Calculated properties

When an intermediate species in the vapor-phase ligand exchange of PtF6 with SiH2I2 producing PtF5I and SiH2FI (triplet, whose only reacting bonds are the old Pt-F and the new Si-F) is calculated with ωB97M-V//ωB97X-D3(BJ) (remark: not checked against measurements; strong spin-orbit coupling is left out), the 298 K enthalpy referenced to the isolated reactants is -351.8 kJ mol⁻¹.
We ran r2SCAN-D4//ωB97X-D3(BJ) on the product complex for the gas-phase silylation reaction WOF4 + Si2Cl6 → WO(SiCl3)F3 + SiCl3F (in the singlet electronic state) (remark: not checked against measurements) and found that its 298 K enthalpy referenced to the isolated reactants is -23.0 kJ mol⁻¹.
We ran PW6B95-D3(BJ)//ωB97X-D3(BJ) on the reactant complex of the gas-phase oxygen transfer NbHCp2 + N2O → NbH(O)Cp2 + N2 (triplet state) (remark: not checked against measurements) and found that its 298 K enthalpy referenced to the isolated reactants is -31.3 kJ mol⁻¹.
We ran ωB97M-V//ωB97X-D3(BJ) on the exit-channel complex of the gas-phase ReF6 + Al(C2H5)3 → Re(C2H5)F5 + Al(C2H5)2F ligand exchange (spin-1/2 state) (remark: not checked against measurements; strong spin-orbit coupling is left out) and found that its 298 K enthalpy referenced to the isolated reactants is -238.5 kJ mol⁻¹.
When the pre-reactive complex of the abstraction IrCl(CO)3 + CH3 → Ir(CO)3 + CH3Cl in the gas phase (spin-1/2 state) is calculated with PBE0-D3(BJ)//ωB97X-D3(BJ) (remark: not checked against measurements; strong spin-orbit coupling is left out), the 298 K enthalpy referenced to the isolated reactants is -83.2 kJ mol⁻¹.
When the product complex of the gas-phase ligand exchange Rh(acac)(cod) + AlI3 → Rh(cod)I + Al(acac)I2 (singlet; acac: acetylacetonate, cod: 1,5-cyclooctadiene) is calculated with PBE0-D3(BJ)//ωB97X-D3(BJ) (remark: not checked against measurements), the 298 K enthalpy referenced to the isolated reactants is -232.6 kJ mol⁻¹.
When an intermediate of the gas-phase protolysis Pt(MeCp)(CH3)3 + HBr → Pt(MeCp)(CH3)2Br + CH4 (total spin 0, its only reacting bonds being the reactant-side Pt-C and the product-side H-C) is calculated with PBE0-D3(BJ)//ωB97X-D3(BJ) (remark: not checked against measurements), the 298 K enthalpy referenced to the isolated reactants is 80.3 kJ mol⁻¹.
When the reactant complex for gas-phase oxidative addition of SiH2Cl2 to Mo(CH2CHCHCH2)2 to give MoH(CH2CHCHCH2)2(SiHCl2) (triplet state) is calculated with PW6B95-D3(BJ)//ωB97X-D3(BJ) (remark: not checked against measurements), the 298 K enthalpy referenced to the isolated reactants is -16.6 kJ mol⁻¹.